r²SCAN with spin-orbit coupling gives β-silver tetraiodomercurate(II) a single-axis share of the spin texture at the conduction band minimum in r²SCAN of 50 % and a r2SCAN VBM valley splitting of 0.000 meV.